Formula  Symmetry  Case  Theory  Outward displacement of the outermost Te atoms relative to the slab centre [angstrom]
BaAuSbTe3  P21/m  (11-1) surface, ending in Te over Ba  r²SCAN+rVV10  0.09